Computed values

bare W(110) versus amorphous Si3N4 with 4.3 NH2 and 4.3 NH per nm², initial uptake of MoOF4 after the inhibitor bis(dimethylamino)dimethylsilane (100 Pa; a full layer wherever it stays), precursor at 10 Pa by transition-state theory on optB88-vdW//r2SCAN+rVV10 (no better than guessing on published processes) (remark: r2SCAN+rVV10 missed its lab check on sticking probabilities; first steps on ideal surfaces, not a film's selectivity; one patch of a glass that a learned potential made; the slab has a lower form; this approach missed its lab check on selectivity; uptake on W(110) is rough) => lg of the substrate-to-substrate uptake rate ratio, W(110) divided by Si3N4, T = 250 °C 0.0, lg of the substrate-to-substrate uptake rate ratio, W(110) divided by Si3N4, T = 400 °C 0.0, lg of the substrate-to-substrate uptake rate ratio, W(110) divided by Si3N4, T = 550 °C 0.0
H-covered Si(001)-2×1, reaction H* + H* → H2(g) (recombinative desorption) with one atom from each of two neighbouring top atoms that aren't dimerised (SiH-H and SiH-H), 2.36 nm² cell by ωB97M-V//r2SCAN+rVV10 with a CCSD(T) cluster correction (remark: r2SCAN+rVV10 missed its lab check on barriers; a lower path may exist) => Ea 3.02 eV, reverse barrier from the adsorbed products 2.80 eV
C-type O3Y2, diffusion of Y-site B via Y vacancies, path: the lowest for long-range travel, charge -3 by PBEsol (remark: a rival form or path lies close; not checked against measurements) => lowest principal value of the migration dipole tensor, P_saddle − ⟨P_ground⟩ with the ground state averaged over its orientations (positive when it dilates the lattice) -10.8 eV, intermediate principal value of the saddle-point elastic dipole tensor relative to the orientation-averaged ground state (positive = expansive) 2.9 eV, highest principal value of the activation elastic dipole tensor (saddle point minus orientation-averaged ground state, positive for expansion) 20.3 eV
a-InGaZnO4, In atom (with a share of the trapped electrons; neighbours O at 2.24, 2.32, 2.33 and 2.45 Å; nearest metal Ga at 3.06 Å; 3.96 Å from the defect) at an O vacancy holding one H (charge -1; as H on metal; the missing O was bonded to 2 In and 1 Ga; nearest metals Ga at 2.1 Å, Ga at 2.3 Å, In at 2.6 Å, In at 2.8 Å and In at 3.5 Å) by r²SCAN (remark: a learned potential made the glass; it may ionize in a larger cell; metals trap two of the electrons, and in HSE06 such forms are almost never as stable as charge +1) => gain ΔNs in sphere-integrated s-state occupation, referenced to the same atom in the defect-free system 0.29
SiO2 (amorphous), reaction Si-O + H2 → Si-H + H-O of one molecule with one Si-O bond, at a typical Si–O–Si linkage of 139°, breaking bond 1.62 Å, target Si bonded to 4 O, leaving O to 2 Si by PBE0-D3(BJ) on r2SCAN+rVV10 geometries (remark: a learned potential made the glass) => calculated band gap at Γ of the host cell before the molecule is added 8.24 eV, calculated Γ-point band gap of the supercell in the pre-reaction complex 8.30 eV, calculated HOMO–LUMO gap of the product cell at Γ 8.08 eV
CH2-bridged OSG (SiCOH) with CH2 at 25% of the bridging sites (modeled as Si32C16O48H32), one H2 molecule, most stable site in a single supercell, center 2.77 Å from the nearest unperturbed host atom, shortest guest–host distance d(H–H) = 2.72 Å, static by r2SCAN+rVV10 (remark: the glass is a bond-switching model) => Bader charge q_mol of the molecule 0.00 e, bond distance within the molecule 0.746 Å, max. glass-atom displacement 0.03 Å, deformation energy of the glass 0.00 eV
decomposition of adsorbed SiI3N(C(CH3)(NCH3))(CH3) to adsorbed Me-amd and SiI3 on Si-terminated IrSi(011) (lattice parameters b < a < c), Me-amd: N,N'-dimethylacetamidinate by rev-vdW-DF2 (remark: not checked against measurements; a lower, chelated state may have been missed) => ΔE_rxn (species adsorbed separately) -1.99 eV
ZrB12 [Fm-3m], r2SCAN structure by HSE06 + Boltzmann transport with a constant mean free path (remark: the same calculation in r2SCAN missed its lab check) => 1/(e·abs(mean RH)) at 295 K 2.72 ×10²² cm⁻³, 295 K Hall mobility per nm of MFP 1.75 cm² V⁻¹ s⁻¹
the gas-phase ion-pair formation e⁻ + CHF2Cl → CF2Cl⁺ + H⁻ + e⁻ by CCSD(T)//ωB97X-D3(BJ) (remark: not checked against measurements) => thermodynamic threshold (T = 0 K) 12.11 eV
Sc2Os5B4 (scandium osmium boride) [Pbam], structure optimized with r2SCAN, axes chosen so that b > a > c by PBEsol => resistivity–mean free path product for transport along a, constant-λ approximation 74.0 ×10⁻¹⁶ Ω m², b-axis ρ₀λ figure of merit in the constant-mean-free-path approximation 32.3 ×10⁻¹⁶ Ω m², ρλ along the c axis at constant λ 44.6 ×10⁻¹⁶ Ω m², ρ·λ (constant-MFP model, with ρ taken as 3/Tr σ) 44.9 ×10⁻¹⁶ Ω m²
aqueous reaction of H2SO4 with Si(NHSiH3)2(OH)–NHSiH3 (a molecular model of silicon nitride) to cleave the Si–N linkage, associative mechanism, 3 additional explicit waters, preformed etchant complex at 1 mol/L by ωB97M-V/SMD//B3LYP-D4 (remark: this method missed its lab check) => electronic energy of the entrance-channel complex relative to the separated-reactant asymptote -65.5 kJ mol⁻¹, electronic energy of the first transition state (Si-O bond formation) relative to the separated reactants -58.9 kJ mol⁻¹, electronic energy ΔE of the first intermediate (an adduct) with the separated reactants as zero -74.7 kJ mol⁻¹, electronic energy of the second intermediate (adduct) relative to the isolated reactants -73.8 kJ mol⁻¹, Eel(TS2, H transfer) − Eel(separated reactants) -65.5 kJ mol⁻¹, electronic energy of INT3 (adduct) relative to the separated reactants -98.2 kJ mol⁻¹
GaN(0001), with three Cl for every four top Ga atoms, etch step *GaCl2 + *N + HF(g) + HF(g) → *GaCl2-F + *N-H + HF(g) (HF splitting its H-F bond over GaCl2 and N, with a second HF as the proton's relay), simulation cell with a 1.05 nm² cross-section parallel to the surface by ωB97M-V//r2SCAN+rVV10 (remark: not checked against measurements; other bonds change too; the polar slab has an unscreened field) => best-site net reaction energy including product desorption, relative to the separated reactants 0.45 eV